DFT results

Mo₃BaSe₃ (P6₃/m) by r2SCAN meta-GGA → ε″ (interband, 3 eV) 14, ε″ (interband, 5 eV) 12
W₃VNb₄ (Pmmm) by r2SCAN meta-GGA → magnitude of the V spin magnetic moment with spin-orbit coupling 1.38 μ_B
CaV₂HP₃O₁₂ (P2₁/c) by HSE06 hybrid DFT → calculated Eg (direct) 2.93 eV
NaZnInF4 (P21/m) by r2SCAN meta-GGA → electric field gradient (EFG) Vzz at sodium nuclei 0.91 ×10²¹ V/m², EFG asymmetry parameter η at the Na site 0.47, magnitude of e²qQ/h at the Na site 2.30 MHz, highest-frequency Na NQR line 1.19 MHz, electric field gradient (EFG) Vzz at zinc nuclei 5.49 ×10²¹ V/m², EFG asymmetry parameter η at the Zn site 0.72
CaAu5Ga (I-4m2) by r2SCAN meta-GGA (remark: elastically unstable) → single-crystal elastic constant C11 33.7 GPa, single-crystal elastic constant C12 170 GPa, single-crystal elastic constant C13 86.2 GPa, single-crystal elastic constant C33 185 GPa, single-crystal elastic constant C44 7.3 GPa, single-crystal elastic constant C66 22.5 GPa
Pu₂NiBaS₄ (Cmcm) by r2SCAN meta-GGA → net magnetic moment μ 0.0 Bohr magnetons per atom
KSnSO₄F (P1̄) by r2SCAN shifted to the HSE06 gap → 589 nm refractive index along an indicatrix axis inclined at 17° to a 1.70, principal index of refraction at λ = 589 nm with vibration direction 51° from c 1.71, n(589 nm) at 20° from the b axis 1.73
Sb₃As (Pmm2) by r2SCAN+rVV10 → 4p orbital population per As atom (occupied states) 3.4, mean energy of the filled arsenic 4p states measured from the Fermi level -3.32 eV
C₁₆H₁₀CdN₆S₂ (P1̄) by r2SCAN+rVV10 shifted to the HSE06 gap → static refractive index n(0) 1.96, high-frequency relative permittivity 3.83, optical constant n at 589 nm 2.05, optical birefringence (λ → ∞) 0.672, Δn at 589 nm 0.807, reciprocal dispersive power 13
InAu₄Mg (Cmmm) by r2SCAN meta-GGA → reflectivity at 450 nm 63 %, reflectivity at 550 nm 71 %, reflectivity at 633 nm 81 %, reflectivity at 650 nm 82 %
ZnCdCsCl₅ (C2/c) by r2SCAN+rVV10 shifted to the HSE06 gap → static refractive index n(0) 1.73, high-frequency relative permittivity 2.99, optical constant n at 589 nm 1.76, optical birefringence (λ → ∞) 0.026, Δn at 589 nm 0.029, reciprocal dispersive power 37
RuVAs (P6̄2m) by r2SCAN meta-GGA → g(EF) 0.55 per eV per atom